Calculated properties

Compound  Symmetry  Functional  Static relative permittivity
VBiSr2O6  Cmc2_1  r2SCAN+U  12